Simulation summary

When ordered Cd0.5Mg0.5Se (Pmmn, orthorhombic) (keeping the PbMgSe2 lattice) is calculated with vdW-DF2, the calculated band gap is 0.00 eV. When Pb2Mg6Se7S (Cm, monoclinic) is calculated with MACE-MPA-0 (machine-learned potential), the lowest optical phonon at the zone centre (negative if imaginary) is -30.34 cm⁻¹. We ran MACE-MPA-0 (machine-learned potential) on Zn4O3Te (I-42m, tetragonal) and found that its formation energy is -1.10 eV/atom. When CaPb2Ti3O9 (Cmmm, orthorhombic) (at a pressure of 4.5 GPa) is calculated with HSE06, the calculated band gap is 2.89 eV.